r2SCAN on r2SCAN+rVV10 geometries run on a-SiO₂ with OH coverage of 4.1 nm⁻², surface O atom (bonded to Si, and to Al of the adsorbate; 0.5 Å below the adsorbate-free surface's top heavy atom; one of 2 alike) beside the adsorbed product of the step O-H* + O-AlMe(OiPr)* → (O)2Al(OiPr)* + CH4 (earlier: AlMe2(OiPr) monomer binds at O-H and loses Me as CH4), coverage 0.69 per nm² (remark: one small patch, and a learned potential made the glass; the surface is metastable, as it has a lower form; the product may have lower forms) finished: Bader charge on O in the ground state = -1.59 e, Q_Bader of O (final state, incl. core-hole charge) = -0.86 e, range of initial-state O 1s core-level shifts among like atoms (max − min) = 0.08 eV
r2SCAN on r2SCAN+rVV10 geometries run on hydroxylated α-Al₂O₃(0001) slab carrying 15.3 bridging OH groups per square nanometer of surface, O atom (in C2H6AlO3; bonded to H, O and Al; donating an H bond to O) of the adsorbed product of the step O-AlMe2* + O3 → O-AlMe(CH2-OOOH)* (earlier: AlMe3 monomer binds at O-H and loses Me as CH4), coverage 0.73 per nm² (remark: the product may have lower forms) finished: Bader charge on O in the ground state = -0.77 e, Q_Bader of O (final state, incl. core-hole charge) = -0.50 e, Bader electron gain ΔN of the adsorbate in response to core ionization (overestimates the transferred charge) = 0.15